DFT results

Task: estimate the r2SCAN+rVV10 result for a Si dangling bond (backed by one Ge, one O and one Si) near the interface of HfO2/SiO2 on Si0.75Ge0.25(001) strained to Si (0.6 Å into the Si0.75Ge0.25 from interface 1, the upper (001) face of Si0.75Ge0.25 against SiO2, total charge 0, reaction: Si-F + H2O → Si-OH + HF) (remark: one path at one site in one model; not checked against measurements).
Answer: energy of reaction (final minus initial state) 1.86 eV

Q: What does rev-vdW-DF2 give for the adsorbate reaction HF* + O* ⟶ OH* + F* on the (111) surface of molybdenum?
A: The d(F–H) at the transition state for the bond being cleaved is 0.95 Å, the TS H···O distance (bond formation) is 2.31 Å, the abs(ν_imag) at the TS, rigid slab is 277 cm-1, the net charge on the adsorbate at the saddle point (Bader partitioning) is -1.19 e and the ZPVE correction to the forward barrier height is 0.02 eV.

Q: What does ωB97X-D3(BJ) give for gaseous CrMe2⁻ (sextet, anion of: dimethylchromium)?
A: The distance from central Cr to ligand C is 2.195 Å and the C–Cr–C interatomic angle is 180 °.

Q: What does r2SCAN-D4/SMD//B3LYP-D4 give for the aqueous cleavage of the Si-N bond of SiF3-N(SiH3)2 (a cluster model of silicon nitride) by F⁻ (3 further explicit waters, etchant at 1 mol/L, associative path) (remark: this method missed its lab check)?
A: The Gibbs energy change ΔG for forming the prereaction complex from the separated reactants at 25 °C is 35.6 kJ mol⁻¹, the free energy of intermediate 1 (adduct) at 25 °C with respect to the separated reactants is -30.3 kJ mol⁻¹, the ΔG‡(TS2) with respect to the separated reactants for Si–O bond formation at 25 °C is -9.5 kJ mol⁻¹, the Gibbs free energy of the second intermediate (adduct) relative to the separated reactants at 25 °C is -19.3 kJ mol⁻¹, the relative free energy of TS3 (3 H transfers, 25 °C, isolated reactants = 0) is 12.1 kJ mol⁻¹ and the ΔG(separated reactants → adduct IM3) at 25 °C is -34.2 kJ mol⁻¹.

Q: What does optB88-vdW//r2SCAN+rVV10 give for the reaction O-H* + HfI4 → O-HfI3* + HI at a full inhibitor layer of butylphosphonic acid (bound by BuPO3H2 + OH* → PC4H10O3* + H2O; 3.4 per nm²), less one molecule per cell, on amorphous SiO2 with 4.1 OH per nm² (1.45 nm² cell) (remark: not checked against measurements; one patch of a glass that a learned potential made; the separated products may be too high; the slab has a lower form)?
A: The net reaction energy with reactants and products at infinite separation is -0.85 eV.

Q: What does rev-vdW-DF2 give for CH3CH2I adsorbed on Ni(111) (remark: this method missed its lab check on binding energies)?
A: The ΔG of adsorption at 200 °C and a pressure of 10 Pa, harmonic adsorbate model is 0.11 eV, the ΔG of adsorption at 300 °C and a pressure of 10 Pa, harmonic adsorbate model is 0.35 eV and the ΔG of adsorption at 400 °C and a pressure of 10 Pa, harmonic adsorbate model is 0.59 eV.

Task: estimate the transition-state theory on optB88-vdW//r2SCAN+rVV10 result for the reaction [C2H6N]* + AlMe2(OiPr) → Me* + [C2H6N]AlMe(OiPr) (AlMe2(OiPr) = isopropoxodimethylaluminium) at a full inhibitor layer of bis(dimethylamino)dimethylsilane (bound by SiMe2(NMe2)2 → SiC4H12N* + C2H6N*; 1.3 per nm²) on bare W(110) (1.48 nm² cell, gas at 10 Pa) (remark: not checked against measurements; from a constrained structure, not a true saddle; the separated products may be too high; the top may be a constrained point on the way into the layer; with estimated vibrations).
Answer: log10 of the net rate per site in s⁻¹ at 150 °C, ignoring competing reactions -10.1, log10 of the net rate per site in s⁻¹ at 250 °C, ignoring competing reactions -8.5 and log10 of the net rate per site in s⁻¹ at 350 °C, ignoring competing reactions -7.3

Task: estimate the ωB97M-V//ωB97X-D3(BJ) result for the electron-attachment-induced fragmentation of vapor-phase AlHF into AlH⁻ and neutral F (remark: not checked against measurements).
Answer: thermodynamic threshold energy at 0 K 5.06 eV

Q: What does RPBE//r2SCAN+rVV10 give for the reaction 1/2 I2(g) → I(surface) on I-covered Pt(111) at a coverage of 1.2 I atoms/nm², starting from the clean surface (surface area of 0.80 nm² per cell) (remark: r2SCAN+rVV10 missed its lab check; r2SCAN+rVV10's magnetism here may be an artefact)?
A: The mean energy change of the reaction on going from zero to this coverage is -1.17 eV.

Task: estimate the rev-vdW-DF2 result for surface decomposition of H2O* to OH* + H* on the Si termination of Mo5Si3(110) (remark: not checked against measurements).
Answer: reaction energy at infinite separation of the adsorbed species -1.08 eV

Task: estimate the DFT (r2SCAN) result for In at the Σ7 (21-30)[0001] symmetric tilt grain boundary in hcp Ru (one solute atom per 0.61 nm²) (remark: not checked against measurements; the host has moments that may be an artifact).
Answer: energy change on moving the solute from a substitutional site in bulk Ru to the free-surface site where cleavage leaves it -2.47 eV

Task: estimate the DFT (r2SCAN) result for an O atom (bonded to 1 In, 1 Ga and 1 Zn; 2.91 Å from the defect) at an O vacancy holding one H (charge -1; as H on metal; the missing O was bonded to 2 In, 1 Ga and 1 Zn; nearest metals Ga at 1.9 Å, Zn at 1.9 Å, In at 2.1 Å, In at 2.3 Å and In at 3.7 Å) in In-Ga-Zn oxide (amorphous, 3:1:2 metal atomic ratio) (remark: not checked against measurements; a learned potential made the glass; metals trap two of the electrons, and in HSE06 such forms are almost never as stable as charge +1; without the cell's charged background, about 0.2 eV higher per unit of positive charge; with the core hole its sign may differ).
Answer: initial-state contribution to the O 1s binding energy shift from the average over O atoms in the defect-free film -0.33 eV and ΔE_B(O 1s, initial state) with respect to the same site in the defect-free cell -0.10 eV

Q: What does r2SCAN+rVV10 give for a N_Se center in 2H-tungsten(IV) selenide?
A: The Q_Bader(N), q = 0 is -1.28 e and the Q_Bader(N), q = -1 is -1.32 e.

Q: What does r2SCAN+rVV10 give for Hf0.5Zr0.5O2 + 6.25 at.% Ti (cation basis), orthorhombic Pbca, antipolar (-1% biaxial strain relative to the polar phase's (001) plane, lowest-energy orientation for this phase, one Hf15Zr15Ti2O64 SQS cell)?
A: The effective coordination number (ECN) of Ti is 6.4, the mean bond length of titanium atoms is 2.039 Å, the effective coordination number (ECN) of Hf is 6.9, the mean bond length of hafnium atoms is 2.128 Å, the effective coordination number (ECN) of Zr is 6.8 and the mean bond length of zirconium atoms is 2.140 Å.

Q: What does B3LYP-D4/C-PCM with no outer waters give for the [Ga(C3H3NS)(H2O)5]³⁺ complex in water (octahedral, singlet, ligand bound by 1 ring N; ligand, in any protonation state: thiazole)?
A: The length of the bond between Ga and the ring N of the ligand is 2.010 Å, the shortest Ga–O(water) distance is 2.009 Å and the longest Ga–O(H2O) bond is 2.022 Å.

Task: estimate the ωB97X-D3(BJ) result for gaseous SiCl2I (name: dichloroiodosilyl radical).
Answer: Hirshfeld charge on Si 0.24 e, Hirshfeld charge per Cl atom -0.10 e, Hirshfeld charge on I -0.04 e, Hirshfeld spin density on Si 0.62, Hirshfeld spin population ρ_spin of each Cl 0.10 and Hirshfeld spin density on I 0.17

Task: estimate the r2SCAN+rVV10 result for layered hexagonal GaN (layers constrained to be planar) with 16.7% of the cations replaced by Sc atoms that fill adjacent basal planes one after another (Ga40Sc8N48 periodic cell, no epitaxial constraint, relaxed lattice) (remark: not checked against measurements).
Answer: ΔE relative to wurtzite 360.2 meV per formula unit

Q: What does DFT (r2SCAN) give for Si at the Σ5 (310)[001] symmetric tilt grain boundary in fcc Cu (one solute atom per 0.81 nm²) (remark: not checked against measurements)?
A: The energy change on moving the solute from a substitutional site in bulk Cu to the free-surface site where cleavage leaves it is -0.36 eV.

Q: What does r2SCAN ΔSCF on r2SCAN+rVV10 geometries give for a surface Ga atom (bonded to 4 O, and to O of the adsorbate; 2.6 Å below the adsorbate-free surface's top heavy atom) beside intact adsorbed H2O on amorphous InGaZnO4 surface with OH at an areal density of 6.9 nm⁻² (adsorbed at a surface density of 0.86 × 10¹⁴ per cm²) (remark: its lab check passed, but had no case like this; one small patch, and a learned potential made the glass; the surface is metastable, as it has a lower form)?
A: The ΔE_B(Ga 2p3/2) relative to the substrate line is 0.51 eV, the initial-state Ga 2p3/2 chemical shift referenced to the substrate signal is 0.13 eV and the relaxation contribution to the Ga 2p3/2 chemical shift with respect to the substrate peak is 0.38 eV.

Q: What does harmonic transition-state theory on rev-vdW-DF2 give for the reaction Ta((CH3)3CN)(N(CH3)2)2N* → Ta((CH3)3CN)(N(CH3)2)N* + N(CH3)2* on N-terminated ε-TaN(10-11) (remark: this method missed its lab check on barriers)?
A: The log10 of the forward rate constant in s⁻¹ at 200 °C is 7.8, the log10 of the forward rate constant in s⁻¹ at 300 °C is 8.4, the log10 of the forward rate constant in s⁻¹ at 400 °C is 8.8 and the log10 of the site-normalized backward rate constant in s⁻¹ at unit coverages, 300 °C is 0.2.

Q: What does transition-state theory on r2SCAN+rVV10 give for the reaction O-H* + Hf(NMe2)4 → O-Hf(NMe2)3* + HNMe2 (Hf(NMe2)4 = tetrakis(dimethylamido)hafnium) at a full inhibitor layer of methanesulfonic acid (bound by MeSO3H + OH* → CH3SO3* + H2O; 4.2 per nm²) on amorphous HfO2 with 6.7 OH per nm² (1.19 nm² cell, gas at 10 Pa) (remark: not checked against measurements; a surface atom is drawn up, over an unknown barrier; from a constrained structure, not a true saddle; one patch of a glass that a learned potential made; the top may be a constrained point on the way into the layer; with estimated vibrations)?
A: The Arrhenius parameter E_a for the rate constant from the adsorbed state at 250 °C is 1.34 eV, the log10(ν / s⁻¹) of the reaction out of the adsorbed state at 250 °C is 13.1, the log10 of the rate constant from the adsorbed state in s⁻¹ at 250 °C is 0.2 and the log10 γ (γ = reaction probability per collision) at 250 °C is -17.4.

Task: estimate the self-consistent HSE06 on r2SCAN+rVV10 geometries result for a wurtzite Al0.67Sc0.33N(0001) film sandwiched between N-terminated NbN(111) electrodes under short-circuit conditions (monodomain ordered-alloy ferroelectric (zigzag minority-cation chains) 8 cation layers thick, B1 NbN constrained to its in-plane lattice, abrupt interfaces) (remark: the same calculation in HSE06 missed its lab check; the electrode is strained by up to 5.0%; an electrode reconstructed; a hybrid is unreliable in the metal).
Answer: electron barrier height for polarization directed away from the interface 2.03 eV, conduction-band offset from the electrode Fermi level (P toward the interface) 1.97 eV, Φ_p (P pointing away from the interface) 2.22 eV and p-type SBH (polarization into the interface) 2.28 eV

Q: What does ωB97X-D3(BJ) give for the vapor-phase conversion of SiHCl3 and Al(C2H5)3 into SiHCl2CH2CH3 and Al(C2H5)2Cl by exchange of ligands?
A: The entropy change of the reaction at 298 K and 1 bar is 5.0 J/(mol K) and the zero-point vibrational energy contribution to the heat of reaction is 4.6 kJ mol⁻¹.

Q: What does DFT (r2SCAN) give for the As_N–V_N pair in zinc-blende boron nitride (ground-state configuration along the migration path) (remark: not checked against measurements)?
A: The relaxation volume ΔV_rel of the +1 charge state, Fermi energy at the valence band edge is 11.9 Å3 and the relaxation volume (charge state +1, electron reservoir at the CBM) is 12.4 Å3.

Task: estimate the r2SCAN+rVV10 on r2SCAN geometries result for an Ni atom inserted into amorphous Al2O3 (in charge state +3, E_F = (E_VBM + E_CBM)/2, averaged over the most favourable site per cell) (remark: not checked against measurements; a learned potential made the glass; charge or spin leaves the guest in some cells; an electronic state is unsure; the glass settled further in some cells).
Answer: heat of solution relative to bulk Ni 4.17 eV and solution energy (atomic Ni reference) -0.67 eV

Task: estimate the harmonic transition-state theory on RPBE//rev-vdW-DF2 result for the reaction Al(CH3CH(CH2)CH3)2(iPr-amd)* → Al(CH3CH(CH2)CH3)2* + iPr-amd* on Al/Ni-terminated NiAl(110) (iPr-amd: N,N'-diisopropylacetamidinate) (remark: a much lower path may exist; only an estimate, as no saddle converged; the reactant is unbound in this method, so this means little).
Answer: log10 of the forward rate constant in s⁻¹ at 200 °C -16.7, log10 of the forward rate constant in s⁻¹ at 300 °C -11.8 and log10 of the forward rate constant in s⁻¹ at 400 °C -8.4

Q: What does PBEsol (partly with r2SCAN force constants) + T-matrix and Boltzmann transport give for a F_i center in indium(III) arsenide (1E20 defects/cc, defect charge -1, free-carrier scattering off) (remark: the same calculation in r2SCAN missed its lab check on dopants that give free carriers; the defect's scattering is probably a little low; the host's gap nearly or wholly closes in this functional)?
A: The κ_lat at room temperature with boundary scattering (L = 20 nm) is 2.68 W/mK, the κ_lat at room temperature with boundary scattering (L = 100 nm) is 5.25 W/mK and the κ_lat at room temperature with boundary scattering (L = 1000 nm) is 9.82 W/mK.

Q: What does DD-PBE0 on r2SCAN+rVV10 geometries give for the Ruddlesden-Popper phase Sr5Ti4O13 ((001) film at -3% biaxial strain, space group Ccce) (remark: not checked against measurements)?
A: The calculated E_g is 3.73 eV.

Q: What does r2SCAN with HSE06 band edges + a polaron self-interaction correction give for Al on Si's site in alpha-Si3N4 in P31c (on the 6c site with 4 N neighbours at a mean 1.73 Å) (remark: the host's gap may be too narrow; this method missed its lab check)?
A: The charge-state transition level (0/1-) referenced to the VBM is 1.12 eV and the charge-state transition level (0/1-) under the CBM is 5.02 eV.

Task: estimate the RPBE result for diffusion of the Co vacancy along the coincidence interface of Si-terminated CoSi2(111) with N-terminated wurtzite AlN(000-1) (9:13 coincidence cell, rotation angle 13.9°, AlN strained by 0.7% and 0.7%) (remark: the same calculation in r2SCAN missed its lab check; an idealized interface).
Answer: ΔE_m ([-101]) 2.04 eV, ΔE_m ([1-21]) 2.27 eV, lowest-direction migration energy relative to bulk -0.28 eV and migration barrier in the easiest direction minus the bulk's, plus the segregation energy -1.46 eV

Q: What does r2SCAN ΔSCF on r2SCAN+rVV10 geometries give for a Cl atom (no bond to the surface; accepting 3 H bonds from O) of reacted SiMeCl3 (split into CH3Cl2Si (on O) and Cl (with no bond to the surface)) on amorphous Al2O3 with 7.2 OH per nm² (coverage 0.90 per nm²) (remark: not checked against measurements; one small patch, and a learned potential made the glass; the surface is metastable, as it has a lower form; other products may be lower)?
A: The core-level Cl 2p3/2 binding-energy shift (relative to Cl bonded to Si in gaseous SiMeCl3) is -3.17 eV, the initial-state part of the Cl 2p3/2 shift (relative to Cl bonded to Si in gaseous SiMeCl3) is -2.01 eV and the final-state (screening) part of the Cl 2p3/2 shift (relative to Cl bonded to Si in gaseous SiMeCl3) is -1.16 eV.

Task: estimate the DFT (r2SCAN) result for an O atom (neighbours Zn at 1.89 Å (which has 3 O), Zn at 2.01 Å (4 O), In at 2.11 Å (5 O), In at 2.27 Å (6 O); 2.7 Å from the defect) at an O vacancy (charge +1; the missing O was bonded to 2 In and 2 Zn; nearest metals Zn at 2.2 Å, In at 2.2 Å, In at 2.3 Å, Zn at 2.5 Å and Zn at 3.5 Å) in amorphous In-Ga-Zn oxide (In:Ga:Zn = 2:1:1) (remark: not checked against measurements; a learned potential made the glass; it may ionize in a larger cell; this form is never the stable one in HSE06).
Answer: Fermi contact coupling A_iso of ¹⁷O -58.1 MHz, principal ¹⁷O hyperfine coupling constant of smallest magnitude -51.7 MHz, intermediate-magnitude principal value of the ¹⁷O hyperfine tensor -52.2 MHz and largest-magnitude principal value of the ¹⁷O hyperfine tensor -70.4 MHz